[hybrid DFT (HSE06)] ZrTa₂NbN₄ (space group #187), neutral missing N atom (next to 3 Nb and 3 Ta), supercell of 32 atoms: electronic density of states near the Fermi level (within about 0.4 eV) = 0.273 states/eV per atom
[DFT (r2SCAN)] TaAu4 (space group C2/m): electronic density of states near the Fermi level (within about 0.4 eV) = 0.607 states/eV per atom
[DFT (r2SCAN)] Mn₄Co₈Zn₃In (space group #221): electronic density of states near the Fermi level (within about 0.4 eV) = 0.930 states/eV per atom, spin polarisation near the Fermi level = -47.51 %, maximum spin magnetic moment on a single atom = 3.326 μ_B
[DFT (r2SCAN)] Pd₂InSb (space group #187), In-site Ga, 1 out of 8: electronic density of states near the Fermi level (within about 0.4 eV) = 0.467 states/eV per atom
[r2SCAN-L] Pt3Al (space group P4/mbm): electronic density of states near the Fermi level (within about 0.4 eV) = 0.551 states/eV per atom
[DFT (r2SCAN)] SrCo2C2 (space group I4/mmm): electronic density of states near the Fermi level (within about 0.4 eV) = 0.276 states/eV per atom
[DFT (r2SCAN)] Zr₂RhPt₃Si₄ (space group #115): electronic density of states near the Fermi level (within about 0.4 eV) = 0.232 states/eV per atom
[vdW-DF-cx] Ca₂Mg₃Y (space group #123), Mg-site Zn (14-fold site), 1 out of 12: electronic density of states near the Fermi level (within about 0.4 eV) = 0.900 states/eV per atom
[DFT (r2SCAN)] Rh3Cu4 (space group I4/mmm): electronic density of states near the Fermi level (within about 0.4 eV) = 0.956 states/eV per atom
[DFT-PBEsol] CeCo₂P₂ (space group #139): electronic density of states near the Fermi level (within about 0.4 eV) = 1.290 states/eV per atom, spin polarisation near the Fermi level = -9.44 %, maximum spin magnetic moment on a single atom = 0.657 μ_B
[r2SCAN+SOC] Pd₈Zn₂Sb (space group #12): electronic density of states near the Fermi level (within about 0.4 eV) = 0.424 states/eV per atom
[r2SCAN+D3(BJ)-ATM] WTiMo₂Se₈ (space group #8), Se-site N (site 4 of 8), 1 out of 16 (remark: doubtful: the cells may differ in a second way, such as a distortion that only some of them made, so their differences needn't come from the stated change): electronic density of states near the Fermi level (within about 0.4 eV) = 0.269 states/eV per atom
[TM] Li₄Ti₄Pt₄AlGa₃ (space group #107): electronic density of states near the Fermi level (within about 0.4 eV) = 0.458 states/eV per atom
[r2SCAN+SOC] Ge₄Si₅C₃ (space group #156): electronic density of states near the Fermi level (within about 0.4 eV) = 0.147 states/eV per atom
[DFT-PBEsol] Ba₄In₂O (space group #11), neutral interstitial N, supercell of 28 atoms: electronic density of states near the Fermi level (within about 0.4 eV) = 0.720 states/eV per atom
[DFT (r2SCAN)] Nb₃V₂C₂N₃ (space group #156), neutral vanadium-on-Nb antisite (site 3 of 3), supercell of 40 atoms: electronic density of states near the Fermi level (within about 0.4 eV) = 0.525 states/eV per atom